MACE-MPA-0 (machine-learned potential) run on AgAsCaO4 (I-4), K incorporated on the Ca sublattice, substitution level 1/4 finished: ΔE_sub = 3.48 eV
HSE06 run on Ga3Ge2O14Pb3Sb (P321), Cu incorporated on the Pb sublattice, substitution level 1/6 (remark: doubtful: it includes the strain energy of another functional's geometry) finished: ΔE_sub = 2.00 eV
MS0 run on Mg4SrY3 (P4/mmm), Cd incorporated on the Mg sublattice, substitution level 1/16 (remark: doubtful: it includes the strain energy of another functional's geometry) finished: ΔE_sub = -0.70 eV
HSE06 run on Ge6HfV6 (P6/mmm), Mo incorporated on the vanadium sublattice, substitution level 1/18 (remark: doubtful: it includes the strain energy of another functional's geometry) finished: ΔE_sub = 0.73 eV
r2SCAN run on CaInNSr (Cmcm), Ba incorporated on the Ca sublattice, substitution level 1/8 finished: ΔE_sub = 1.04 eV
r2SCAN run on Ba2LaTaO6 (R-3), Sr substituting for Ta, 1 in 4 finished: ΔE_sub = 9.80 eV
r2SCAN run on Mg6YAg4 (P-6m2), In substituting for Mg (13-fold site), 1 in 18 finished: ΔE_sub = -0.09 eV
HSE06 run on In7Te10 (R32), Mg incorporated on the In sublattice (site 1 of 3), substitution level 1/14 (remark: doubtful: it includes the strain energy of another functional's geometry) finished: ΔE_sub = 0.31 eV
vdW-DF run on α-N4Si3, Pd incorporated on the Si sublattice (site 1 of 2), substitution level 1/12 (remark: doubtful: it includes the strain energy of another functional's geometry) finished: ΔE_sub = 7.57 eV
PBEsol run on Al2O8SnW (Cm), Bi incorporated on the Sn sublattice, substitution level 1/4 finished: ΔE_sub = 2.85 eV
HSE06 run on MgRh3Y2 (P-3m1), Pd incorporated on the Rh sublattice (next to 4 Mg and 4 Y), substitution level 1/18 finished: ΔE_sub = -0.18 eV
rMS-RPBEl run on AuNi2Zr2 (P4/mbm), W incorporated on the Zr sublattice, substitution level 1/12 (remark: doubtful: it includes the strain energy of another functional's geometry) finished: ΔE_sub = 2.15 eV
MACE-MPA-0 (machine-learned potential) run on Ge2MgPdSr (I-4m2), Ag incorporated on the Pd sublattice, substitution level 1/5 finished: ΔE_sub = 0.78 eV
PET-OMat-S (machine-learned potential) run on AlAs3In4Sb2 (R3m), Bi incorporated on the Sb sublattice (next to 4 In), substitution level 1/8 finished: ΔE_sub = 0.41 eV
r²SCAN+SOC run on stannite CdCu2GeTe4, Au incorporated on the Cu sublattice, substitution level 1/8 (remark: doubtful: it includes the strain energy of another functional's geometry) finished: ΔE_sub = 0.35 eV
HSE06 run on Cu2RuTa (I4/mmm), Ni incorporated on the Ru sublattice, substitution level 1/9 (remark: doubtful: it includes the strain energy of another functional's geometry) finished: ΔE_sub = 0.63 eV
LDA run on SrCa5Se6 (C2/m), As substituting for Se (site 1 of 2), 1 in 18 (remark: doubtful: it includes the strain energy of another functional's geometry) finished: ΔE_sub = 3.05 eV
r²SCAN+D3(BJ)-ATM run on AuCNb2 (R-3m), Cd incorporated on the Au sublattice, substitution level 1/7 finished: ΔE_sub = 0.40 eV
r2SCAN run on Cd2KNaSb2 (P-3m1), Cs incorporated on the K sublattice, substitution level 1/4 finished: ΔE_sub = -0.06 eV
r2SCAN run on Y2IrNi3Ga4 (C222), Co substituting for Ni (4-fold site), 1 in 9 finished: ΔE_sub = 0.59 eV
r2SCAN run on GaNiZr (P-62m), Nb incorporated on the Zr sublattice, substitution level 1/9 finished: ΔE_sub = 0.96 eV
r2SCAN run on Sr3Ir2Ga4 (C2/m), La substituting for Sr (15-fold site), 1 in 12 finished: ΔE_sub = -0.73 eV
PBEsol run on MgLa4Zn (P4/mmm), Sn substituting for Mg, 1 in 4 finished: ΔE_sub = -1.34 eV
r²SCAN+SOC run on C2Ti3Zn (P6_3/mmc), Mg incorporated on the Ti sublattice (3-fold site), substitution level 1/24 (remark: doubtful: it includes the strain energy of another functional's geometry) finished: ΔE_sub = 2.19 eV